We ran rev-vdW-DF2 on the band of the bend of SiH bonded to three Si (4 modes per cell) at the reacting site before the step Si2H6(g) → SiH3* + SiH3* (at two bonded surface atoms (bare Ge and bare Ge)) on Si(110) covered with hydrogen except at the reacting site (lateral cell size 1.3 nm²) (remark: not checked against measurements) and found that its infrared intensity I<sub>⊥</sub> (per cell, field perpendicular to the surface plane) is 2.3 km/mol.